First-principles data

When N on O's site next to Sc on Hf's site in HfZrO4 (space group Pc) (polar orthorhombic phase, Hf and Zr in alternate (001) planes, charge +1, spin 1/2, on the O site with 2 Hf and 1 Zr at a mean 2.11 Å, about C1 symmetry, nucleus: Zr with 6 O at 2.04 to 2.24 Å and 1 N at 2.21 Å, 2.21 Å from the atom with the most spin) is calculated with hybrid DFT (HSE06) (remark: the isotropic part lacks core polarization), the axial ⁹¹Zr hyperfine coupling b (A∥ = a + 2b) is 0.17 MHz.
We ran PBEsol on HSE06 geometries on the chlorine–hafnium complex (Cl_O–Hf_Zr) in monoclinic zirconium oxide (charge 0, spin 1/2, on the O site with 3 Zr at a mean 2.09 Å, about C1 symmetry, nucleus: Zr with 6 O at 2.10 to 2.27 Å and 1 Cl at 2.44 Å, with the most spin) (remark: hardly checked against measurements for such a metal; the orbital term is left out, and may be large; the isotropic part lacks core polarization) and found that its axial ⁹¹Zr hyperfine coupling b (A∥ = a + 2b) is -8.84 MHz.
We ran DD-PBE0 on HSE06 geometries on a vacancy of Zr in ZrSiO4 (space group I41/amd) (charge -1, spin 1/2, about C1 symmetry, nucleus: Zr with 8 O at 1.98 to 2.38 Å, 2.38 Å from the atom with the most spin) (remark: this charge is never the stable one; the state is in doubt; the isotropic part lacks core polarization) and found that its axial ⁹¹Zr hyperfine coupling b (A∥ = a + 2b) is 0.32 MHz.